First-principles data

When La substituting for Sr in tetragonal SrCa2BiN [P4/mmm, #123] (in the growth that favours it most) is calculated with r2SCAN+rVV10 with HSE06 band edges, the formation energy with Fermi level at valence band top (charge +1) is -0.79 eV and the formation energy with Fermi level at valence band top (charge 0) is 0.04 eV.
We ran r2SCAN meta-GGA on trigonal NiPt2O6 [P-31m, #162] and found that its nearest neighbours (Pt–O) is 1.98 Å and its nearest neighbours (Ni–O) is 2.04 Å.
We ran HSE06 hybrid DFT on Al substituting for Zr neighboring an O vacancy in baddeleyite (zirconia) and found that its binding energy (positive if they attract) (Al_Zr(0) + v_O(+2) → Al_Zr–v_O(+2)) is 0.98 eV, its binding energy (positive if they attract) (Al_Zr(-1) + v_O(+2) → Al_Zr–v_O(+1)) is 1.20 eV, its binding energy (positive if they attract) (Al_Zr(-1) + v_O(+1) → Al_Zr–v_O(0)) is 0.64 eV and its binding energy (positive if they attract) (Al_Zr(-1) + v_O(0) → Al_Zr–v_O(-1)) is 0.11 eV.
We ran r2SCAN with HSE06 band edges on a H interstitial defect in monoclinic potassium disilicate [Cc, #9] (in the growth that favours it most) and found that its formation energy with Fermi level at valence band top (charge +1) is -2.26 eV, its formation energy with Fermi level at valence band top (charge 0) is 1.79 eV and its formation energy with Fermi level at valence band top (charge -1) is 6.54 eV.
When antisite Na on the Pd sublattice in monoclinic Na2PdP2O7 [C2/c, #15] (in the growth that favours it most) is calculated with r2SCAN with HSE06 band edges (remark: further charges may be stable), the formation energy with Fermi level at valence band top (charge 0) is 0.99 eV and the formation energy with Fermi level at valence band top (charge -1) is 2.48 eV.
We ran r2SCAN+rVV10 on the (103) face of tetragonal NdScSb [I4/mmm, #139] (outermost layer a half layer of Sc, subsurface Sb) and found that its surface energy is 1.3 J/m2.
We ran r2SCAN meta-GGA on the (20-1) face of monoclinic Cu2In2Se3S [C2, #5] (outermost layer Cu, subsurface S and, on the other side, outermost layer Se, subsurface In) and found that its mean surface energy is 0.45 J/m² and its mean tensile surface stress averaged over directions is -0.1 N/m.
We ran r2SCAN meta-GGA on the (111) face of CsCl-type VTc (outermost layer a half layer of Tc, subsurface V) and found that its work function is 4.0 eV.
We ran r2SCAN with HSE06 band edges on antisite Sr on the Ba sublattice in triclinic Ba3SrSb2O9 [P-1, #2] (site 2i at 0.01 1.0 0.25) and found that its transition level above valence band (0/-2) is 4.44 eV and its transition level below conduction band (0/-2) is 0.68 eV.
We ran r2SCAN with HSE06 band edges on Tb vacancy in TbPO4 [I41/amd] and found that its zero phonon line (electron capture at charge -2) is 5.31 eV, its relaxation energy (electron capture at charge -2) is 1.34 eV, its mean phonon energy (electron capture at charge -2) is 79 meV, its lower bound on the Huang Rhys factor (electron capture at charge -2) is 17.0, its classical barrier to nonradiative capture (electron capture at charge -2) is 2.93 eV and its emission peak if radiative (electron capture at charge -2) is 3.97 eV.
When the (0001) face of trigonal BaMgAu2Zn2 [P-3m1, #164] (outermost layer a half layer of Ba, subsurface AuZn) is calculated with r2SCAN meta-GGA, the work function is 1.8 eV.
We ran r2SCAN with HSE06 band edges on a Bi self-interstitial in alpha-dibismuth trimolybdenum dodecaoxide (remark: further charges may be stable) and found that its zero phonon line (hole capture at charge +2) is 2.70 eV, its relaxation energy (hole capture at charge +2) is 0.84 eV, its mean phonon energy (hole capture at charge +2) is 77 meV, its lower bound on the Huang Rhys factor (hole capture at charge +2) is 11.0, its classical barrier to nonradiative capture (hole capture at charge +2) is 1.03 eV and its emission peak if radiative (hole capture at charge +2) is 1.86 eV.
We ran r2SCAN meta-GGA on the (111) surface of PrRh3B [Pm-3m] (ending in B over PrRh3 and, on the other side, ending in PrRh3 over B) and found that its mean surface energy is 1.99 J/m² and its mean tensile surface stress averaged over directions is 1.9 N/m.
When an O vacancy in monoclinic CsOH·3H2O [P2_1/c, #14] (site 4e at 0.3 0.53 0.11) is calculated with DD-RSH-CAM (remark: further charges may be stable), the transition level above valence band (+2/0) is 6.22 eV and the transition level below conduction band (+2/0) is 3.31 eV.
We ran r2SCAN+U on the (010) face of orthorhombic MnHfSb2O8 [Cmmm, #65] (outermost layer 2 O, subsurface MnHfSb2O4) and found that its surface energy is 0.8 J/m2.
We ran r2SCAN+rVV10 on the (011) face of orthorhombic SrLaAgSeS2 [Cmcm, #63] (outermost layer Ag, subsurface S) and found that its surface energy is 0.6 J/m2.